Computed values

formula	case	functional	remark	E_act (adsorbed reactants → TS) [eV]	energy of the transition state with respect to the infinitely separated reactants [eV]	E_a,rev (from adsorbed products) [eV]
α-quartz SiO2(10-10) with 7.6 vicinal silanols per nm²	etch step (*O)3Si(OH) + HF(g) + H2O(g) → (*O)2SiF(OH) + *OH + H2O(g) (HF breaking the Si-O back bond, with H2O as the proton's relay), 1.31 nm² cell	r2SCAN+rVV10	this method missed its lab check on barriers; a higher saddle may lie on the way	1.90	0.42	0.79